* ordered W$_{0.5}$Mo$_{0.5}$S$_{2}$ (space group C2/m), sheet, 2 ML: HSE06@PBE ionization energy 5.56 eV